Calculated properties

Crystal  Symmetry  Case  Theory  Remark  Result
HfPtS4  C2/m  sheet, 1 layer  rev-vdW-DF2  -  ionization energy 6.26 eV
tetragonal HfO6SnSr2(100)  No. 87  thickness t = 5.7 Å  PBE  -  ionization energy 5.43 eV
trigonal Ag5In3(11-20)  No. 164  thickness t = 6.2 Å  LDA  -  work function 4.22 eV
trigonal ordered GaSe0.25S0.75  No. 156  point defect Cd(Ga) (site 3 of 4), substitution level 1/16  HSE06  doubtful  net spin moment of the cell 0.500 μB; largest spin moment on one atom 0.081 μB
Sc3InN4  R-3m  -  HSE03  -  calculated band gap 1.49 eV
monoclinic Si4Sn3  No. 8  neutral point defect V(Si) (site 8 of 8), 42-site supercell, μ_Si at the Si-rich limit  revPBE  doubtful: it includes the strain energy of another functional's geometry  formation energy -1.32 eV
orthorhombic O4RuW(100)  No. 65  thickness t = 6.8 Å  PBEsol  -  density of states within about 0.2 eV of the Fermi level 0.612 states/eV per atom
trigonal Ag3In(10-10)  No. 164  thickness t = 10.4 Å  LDA  -  work function 4.38 eV
HfPtSe3Te  Pm  -  LDA  -  density of states within about 0.2 eV of the Fermi level 0.186 states/eV per atom
monoclinic Cd9HgS12Zn2  No. 8  -  r2SCAN  -  mean electron effective mass 0.16 m_e
trigonal ordered Mg0.5Zn0.5O(11-20)  No. 156  thickness t = 9.9 Å  rigid-ion Morse (force field)  -  surface energy 1.27 J/m2
ThSiO4  I41/amd  (110) surface, 12.6 Å film  r2SCAN+D3(BJ)-ATM  -  ionization energy 7.29 eV
BiSi2NbO8  I-4m2  F substituting for O (2-fold site), 1 in 24  PBEsol  -  lattice constant a 6.870 Å; lattice constant c 5.972 Å; mean distance from the doped site to its nearest neighbour 1.674 Å; change in volume per atom 1.792 %
trigonal AsIn3P2(11-20)  No. 156  thickness t = 4.3 Å  PBE+D3(BJ)  -  ionization energy 5.18 eV
tetragonal ordered Zr0.5Hf0.5N(110)  No. 123  thickness t = 4.5 Å  r2SCAN  -  surface energy 1.64 J/m2
CdTe  -  neutral point defect Cd(i), periodic cell with 32 atoms  PBE0@PBE  -  calculated gap between filled and empty levels 0.943 eV
tetragonal BrCl5Cs2PbSn  No. 123  -  PBEsol  -  volume 35.2 Å³/atom
rhombohedral Ge5N8Zr  No. 166  neutral point defect N(i), relative to the pure elements, supercell of 28 atoms  LAK  doubtful: it includes the strain energy of another functional's geometry  formation energy 3.82 eV
tetragonal Pb8S3SeTe4  No. 139  -  HSE06  -  calculated band gap 0.51 eV
TaWS2Se2  P-6m2  P substituting for Se, 1 in 8  optB88-vdW  doubtful: the cells may differ in a second way, such as a distortion that only some of them made, so their differences needn't come from the stated change  density of states within about 0.4 eV of the Fermi level 0.443 states/eV per atom
PdNiSi2  P21/m  -  PBE  doubtful: it includes the strain energy of another functional's geometry  formation energy -0.48 eV/atom
trigonal ordered Sn0.25Si0.75C(11-20)  No. 156  thickness t = 6.4 Å  LDA  doubtful: it includes the strain energy of another functional's geometry  surface energy 2.44 J/m2
monoclinic ordered SnS1.5Se0.5  No. 8  -  r2SCAN+rVV10  -  calculated band gap 1.38 eV
beta-Li3N  P63/mmc  neutral Li-on-N antisite, 24-atom cell, Li-rich  PBE+D3(BJ)  doubtful: it includes the strain energy of another functional's geometry  formation energy 4.70 eV
cubic O4SiTi  No. 216  point defect F(O), x_F = 6.25%  PBEsol  -  net spin moment of the cell 1 μB; largest spin moment on one atom 0.619 μB
cubic CoFe(110)  No. 221  thickness t = 9.9 Å  PBEsol  -  net magnetic moment 2.23 μB/atom
monoclinic ordered WSe1.5S0.5  No. 8  -  RPBE  -  calculated band gap 0.90 eV
Be10ZnCdO12  P1  -  optB88-vdW  doubtful: the cell isn't fully relaxed  formation energy -2.64 eV/atom
trigonal AlAs3GaIn(11-20)  No. 156  thickness t = 6.2 Å  LDA  -  calculated smallest direct gap 0.629 eV
cubic S2Si(001)  No. 205  thickness t = 8.5 Å  HSE06  doubtful: the cells may differ in a second way, such as a distortion that only some of them made, so their differences needn't come from the stated change  electron affinity 3.39 eV
monoclinic ordered NaCl0.6Br0.4(100)  No. 12  thickness t = 9.1 Å  PBEsol  -  electron affinity 2.04 eV
rhombohedral ordered Ge1.5Si1.5N4  No. 166  point defect Ga(Ge), substitution level 1/6  PBE  -  lattice constant a 5.696 Å; lattice constant c 14.03 Å; mean distance from the doped site to its 6 nearest neighbours 2.038 Å; change in volume per atom 0.460 %